DFT (PBE) run on Ta2Se (No. 129), (100)-oriented surface, 5.0 Å film finished: average distance from each atom to its closest neighbor = 2.603 Å, vertical distance between the film's topmost and bottommost nuclei = 3.800 Å, minimum interatomic distance = 2.538 Å
PBE+D3(BJ) run on MoSeTe (No. 11), 2D sheet, 2 layers finished: average distance from each atom to its closest neighbor = 2.607 Å, geometric thickness (center to center of the outermost atoms) = 10.34 Å, average layer-to-layer distance = 6.611 Å
DFT (PBEsol) run on B2 NiAl (Pm-3m), (110) surface, 12.2 Å film finished: average distance from each atom to its closest neighbor = 2.447 Å, vertical distance between the film's topmost and bottommost nuclei = 10.30 Å, minimum interatomic distance = 2.387 Å
DFT (PBE) run on yttrium orthotantalate (No. 4), (100)-oriented surface, 10.3 Å film finished: average distance from each atom to its closest neighbor = 2.006 Å, vertical distance between the film's topmost and bottommost nuclei = 9.644 Å, minimum interatomic distance = 1.844 Å
rev-vdW-DF2 run on 2H-WTe2 (P63/mmc), sheet, 3 layers finished: average distance from each atom to its closest neighbor = 2.742 Å, geometric thickness (center to center of the outermost atoms) = 17.79 Å, average layer-to-layer distance = 7.072 Å
DFT (r2SCAN) run on HfZrSe4 (P21/m), (010) surface, 4.0 Å film finished: average distance from each atom to its closest neighbor = 2.533 Å, vertical distance between the film's topmost and bottommost nuclei = 3.651 Å, minimum interatomic distance = 2.472 Å
DFT (PBEsol) run on MnCoPtNi (No. 25), (110)-oriented surface, 6.4 Å film finished: average distance from each atom to its closest neighbor = 2.463 Å, vertical distance between the film's topmost and bottommost nuclei = 4.554 Å, minimum interatomic distance = 2.411 Å
DFT (PBE) run on L12 ZrIr3, (111)-oriented surface, 9.2 Å film finished: average distance from each atom to its closest neighbor = 2.750 Å, vertical distance between the film's topmost and bottommost nuclei = 6.853 Å, minimum interatomic distance = 2.730 Å
DFT (PBEsol) run on Ag3Al (No. 139), (100)-oriented surface, 6.0 Å film finished: average distance from each atom to its closest neighbor = 2.775 Å, vertical distance between the film's topmost and bottommost nuclei = 4.006 Å, minimum interatomic distance = 2.742 Å
DFT (LDA) run on wurtzite indium mononitride, (11-20)-oriented surface, 5.3 Å film finished: average distance from each atom to its closest neighbor = 2.069 Å, vertical distance between the film's topmost and bottommost nuclei = 3.565 Å, minimum interatomic distance = 2.042 Å
DFT (PBE) run on CaEu (P-6m2), (11-20) surface, 5.8 Å film finished: average distance from each atom to its closest neighbor = 3.792 Å, vertical distance between the film's topmost and bottommost nuclei = 4.020 Å, minimum interatomic distance = 3.777 Å
DFT (PBEsol) run on potassium fluoride (No. 225), (001)-oriented surface, 10.6 Å film finished: average distance from each atom to its closest neighbor = 2.626 Å, vertical distance between the film's topmost and bottommost nuclei = 7.949 Å, minimum interatomic distance = 2.621 Å
DFT (PBEsol) run on PdNiGe2 (No. 31), (100)-oriented surface, 5.3 Å film finished: average distance from each atom to its closest neighbor = 2.355 Å, vertical distance between the film's topmost and bottommost nuclei = 3.555 Å, minimum interatomic distance = 2.298 Å
DFT (PBE) run on C49 hafnium disilicide (No. 63), (001)-oriented surface, 7.3 Å film finished: average distance from each atom to its closest neighbor = 2.523 Å, vertical distance between the film's topmost and bottommost nuclei = 5.739 Å, minimum interatomic distance = 2.386 Å
DFT (PBEsol) run on zirconium titanate (No. 13), (001)-oriented surface, 5.1 Å film finished: average distance from each atom to its closest neighbor = 1.934 Å, vertical distance between the film's topmost and bottommost nuclei = 3.499 Å, minimum interatomic distance = 1.888 Å
PBE+D3(BJ) run on BiSbTe3 (P21/m), sheet, 1 layer finished: average distance from each atom to its closest neighbor = 3.019 Å, geometric thickness (center to center of the outermost atoms) = 7.498 Å, a = 4.282 Å, unit-cell parameter b = 7.429 Å
DFT (PBE) run on Sc4O3Se2S (C2), (100) surface, 8.8 Å film (remark: doubtful: the cells may differ in a second way, such as a distortion that only some of them made, so their differences needn't come from the stated change) finished: average distance from each atom to its closest neighbor = 2.167 Å, vertical distance between the film's topmost and bottommost nuclei = 8.970 Å, minimum interatomic distance = 1.982 Å
PBE+D3(BJ) run on rhombohedral tungsten(IV) sulfide, 2D sheet, 1 layer finished: average distance from each atom to its closest neighbor = 2.411 Å, geometric thickness (center to center of the outermost atoms) = 3.152 Å, a = 3.159 Å
DFT (PBEsol) run on magnesium germanium nitride (No. 156), (11-20)-oriented surface, 8.0 Å film finished: average distance from each atom to its closest neighbor = 1.867 Å, vertical distance between the film's topmost and bottommost nuclei = 6.916 Å, minimum interatomic distance = 1.747 Å
DFT (PBEsol) run on Si2CN4 (Aea2), (100) surface, 8.3 Å film finished: average distance from each atom to its closest neighbor = 1.478 Å, vertical distance between the film's topmost and bottommost nuclei = 6.791 Å, minimum interatomic distance = 1.199 Å
PBE+D3(BJ) run on WSSe (Pm), sheet, 3 layers finished: average distance from each atom to its closest neighbor = 2.451 Å, geometric thickness (center to center of the outermost atoms) = 15.78 Å, average layer-to-layer distance = 6.259 Å
PBE+D3(BJ) run on 1T-PtSe2 (P-3m1), sheet, 4 layers finished: average distance from each atom to its closest neighbor = 2.522 Å, geometric thickness (center to center of the outermost atoms) = 17.24 Å, average layer-to-layer distance = 4.880 Å
DFT (r2SCAN) run on monoclinic KO3Cl, (010)-oriented surface, 16.8 Å film finished: average distance from each atom to its closest neighbor = 1.741 Å, vertical distance between the film's topmost and bottommost nuclei = 16.13 Å, minimum interatomic distance = 1.477 Å
DFT (PBEsol) run on Zn3SSeTe (P3m1), (11-20) surface, 4.0 Å film finished: average distance from each atom to its closest neighbor = 2.344 Å, vertical distance between the film's topmost and bottommost nuclei = 2.875 Å, minimum interatomic distance = 2.245 Å